DFT results

formula	system	theory	remark	result
amorphous indium gallium zinc oxide with an atomic ratio of In:Ga:Zn = 3:1:1	O atom (bonded to 3 In and 1 Zn; 2.51 Å from the defect) at an O vacancy holding one H (charge -1; as H on metal; the missing O was bonded to 3 In and 1 Zn; nearest metals In at 2.0 Å, Zn at 2.2 Å, In at 2.3 Å, In at 2.3 Å and Ga at 3.0 Å)	DFT-r2SCAN	such values missed their lab check; a learned potential made the glass; it may ionize in a larger cell; metals trap two of the electrons, and in HSE06 such forms are almost never as stable as charge +1; includes a lasting rearrangement of the glass	quadrupole coupling C_Q of ¹⁷O -2.76 MHz; field-gradient asymmetry η 0.78
a-InGaZnO4 obtained at a quenching rate of 270 K ps⁻¹	O atom (bonded to 3 In and 1 Zn; 2.56 Å from the defect) at an O vacancy with one H 3.6 Å away (charge -1; as H on metal; the missing O was bonded to 2 In and 1 Ga; the metals nearest to the vacant site are Zn at 1.5 Å, In at 1.9 Å, Zn at 2.1 Å, Zn at 2.6 Å and Ga at 3.0 Å)	LAK on r²SCAN geometries	such values missed their lab check; a learned potential made the glass; metals trap two of the electrons, and in HSE06 such forms are almost never as stable as charge +1; includes a lasting rearrangement of the glass	quadrupole coupling C_Q of ¹⁷O 1.41 MHz
amorphous indium gallium zinc oxide with an atomic ratio of In:Ga:Zn = 3:2:1	O atom (bonded to 4 In; 3.46 Å from the defect) at interstitial H (charge +1; as a hydroxyl; nearest metals In at 2.6 Å, In at 2.7 Å, In at 2.7 Å, Ga at 2.8 Å and In at 3.0 Å)	DFT-r2SCAN	such values missed their lab check; a learned potential made the glass	quadrupole coupling C_Q of ¹⁷O 2.88 MHz; field-gradient asymmetry η 0.15
amorphous oxide of In and Ga in the atomic ratio 1:5	O atom (bonded to 1 In and 2 Ga at 1.78 to 2.11 Å), defect-free, quenched sample 3	LAK on r²SCAN geometries	such values missed their lab check; a learned potential made the glass	quadrupole coupling C_Q of ¹⁷O 5.33 MHz
amorphous indium gallium zinc oxide with an atomic ratio of In:Ga:Zn = 2:1:3	O atom (bonded to 2 Ga and 1 Zn; 3.13 Å from the defect) at an O vacancy holding one H (charge +1; as H on metal; the missing O was bonded to 3 In; nearest metals In at 2.1 Å, In at 2.2 Å, In at 2.6 Å, Ga at 2.7 Å and Ga at 3.2 Å)	HSE06 on r²SCAN geometries	such values missed their lab check; a learned potential made the glass	quadrupole coupling C_Q of ¹⁷O 4.95 MHz
amorphous oxide of In and Ga in the atomic ratio 2:1	O atom (bonded to 2 In and 2 Ga; 3.29 Å from the defect) at an O vacancy (charge 0; the missing O was bonded to 3 In; nearest metals In at 1.7 Å, In at 2.0 Å, In at 2.2 Å, In at 3.2 Å and In at 3.3 Å)	HSE06 on r²SCAN geometries	such values missed their lab check; a learned potential made the glass; the sign means little, as η is near 1	quadrupole coupling C_Q of ¹⁷O 4.18 MHz
amorphous In-Ga-Zn oxide (In:Ga:Zn = 4:1:1)	O atom (bonded to 4 In; 3.85 Å from the defect) at interstitial H (charge -1; as H on metal; nearest metals Ga at 1.6 Å, In at 2.8 Å, In at 3.1 Å, In at 3.3 Å and Ga at 3.3 Å)	DFT-r2SCAN	such values missed their lab check; a learned potential made the glass; usually not the lowest form at this charge	quadrupole coupling C_Q of ¹⁷O 1.93 MHz; field-gradient asymmetry η 0.78
amorphous In-Zn oxide (In:Zn = 1:3)	O atom (bonded to 2 In and 2 Zn; 2.59 Å from the defect) at an O vacancy with one H 2.2 Å away (charge -1; as H on metal; the missing O was bonded to 1 In and 3 Zn; the metals nearest to the vacant site are Zn at 1.6 Å, In at 1.9 Å, Zn at 2.1 Å, Zn at 2.2 Å and Zn at 3.2 Å)	LAK on r²SCAN geometries	such values missed their lab check; a learned potential made the glass; the structure isn't a minimum in HSE06; it may ionize in a larger cell; metals trap two of the electrons, and in HSE06 such forms are almost never as stable as charge +1	quadrupole coupling C_Q of ¹⁷O -2.43 MHz
amorphous indium gallium zinc oxide with an atomic ratio of In:Ga:Zn = 2:3:1	O atom (bonded to 2 In and 1 Ga; 2.81 Å from the defect) at an O vacancy holding two H (charge +2; as one H on metal and a hydroxyl; the missing O was bonded to 1 In, 2 Ga and 1 Zn; nearest metals Ga at 1.8 Å, Ga at 2.3 Å, In at 2.4 Å, Zn at 2.8 Å and Ga at 3.4 Å)	HSE06 on r²SCAN geometries	such values missed their lab check; a learned potential made the glass	quadrupole coupling C_Q of ¹⁷O 3.91 MHz
amorphous oxide of Ga and Zn in the atomic ratio 1:2	O atom (bonded to 1 Ga and 2 Zn at 1.81 to 1.93 Å), defect-free, quenched sample 5	LAK on r²SCAN geometries	such values missed their lab check; a learned potential made the glass	quadrupole coupling C_Q of ¹⁷O 3.76 MHz
amorphous In-Ga-Zn oxide (In:Ga:Zn = 1:4:1)	O atom (bonded to 2 Ga and 1 Zn at 1.84 to 1.96 Å), defect-free, quenched sample 7	r²SCAN with semicore states	such values missed their lab check; a learned potential made the glass; the sign means little, as η is near 1	quadrupole coupling C_Q of ¹⁷O -3.51 MHz
amorphous oxide of Ga and Zn in the atomic ratio 1:1	O atom (bonded to 2 Ga and 1 Zn; 3.17 Å from the defect) (the higher in coupling of 2 such) at an O vacancy (charge +2; the missing O was bonded to 2 Ga and 1 Zn; nearest metals Ga at 1.9 Å, Zn at 2.0 Å, Ga at 2.7 Å, Ga at 3.3 Å and Zn at 3.4 Å)	DFT-r2SCAN	such values missed their lab check; a learned potential made the glass	quadrupole coupling C_Q of ¹⁷O 5.38 MHz; field-gradient asymmetry η 0.86
amorphous oxide of Ga and Zn in the atomic ratio 1:5	O atom (bonded to 1 Ga and 2 Zn; 2.64 Å from the defect) at interstitial H (charge -1; as a hydroxyl; nearest metals Zn at 2.3 Å, Zn at 2.5 Å, Zn at 2.8 Å, Zn at 3.0 Å and Zn at 3.4 Å)	LAK on r²SCAN geometries	such values missed their lab check; a learned potential made the glass; metals trap two of the electrons, and in HSE06 such forms are almost never as stable as charge +1; includes a lasting rearrangement of the glass	quadrupole coupling C_Q of ¹⁷O 3.64 MHz
amorphous indium gallium zinc oxide with an atomic ratio of In:Ga:Zn = 1:2:1	O atom (bonded to 3 In and 1 Ga; to 2 In and 1 Ga without the defect; 2.92 Å from the defect) at an O vacancy holding two H (charge 0; as two H on metals; the missing O was bonded to 2 In, 1 Ga and 1 Zn; nearest metals Zn at 2.1 Å, In at 2.2 Å, Ga at 2.3 Å, In at 2.4 Å and In at 3.3 Å)	LAK on r²SCAN geometries	such values missed their lab check; a learned potential made the glass	quadrupole coupling C_Q of ¹⁷O -2.53 MHz
Ga2O3 in the amorphous state	O atom (bonded to 3 Ga; 3.60 Å from the defect) at interstitial H (charge +1; as a hydroxyl; nearest metals Ga at 2.4 Å, Ga at 2.5 Å, Ga at 2.5 Å, Ga at 2.6 Å and Ga at 3.0 Å)	LAK on r²SCAN geometries	such values missed their lab check; a learned potential made the glass	quadrupole coupling C_Q of ¹⁷O 5.85 MHz
amorphous oxide of In and Ga in the atomic ratio 3:1	O atom (bonded to 4 In; 2.79 Å from the defect) at an O vacancy holding one H (charge +1; as H on metal; the missing O was bonded to 3 In and 1 Ga; nearest metals In at 2.0 Å, In at 2.4 Å, Ga at 2.5 Å, In at 2.6 Å and In at 2.8 Å)	LAK on r²SCAN geometries	such values missed their lab check; a learned potential made the glass; includes a lasting rearrangement of the glass	quadrupole coupling C_Q of ¹⁷O -2.36 MHz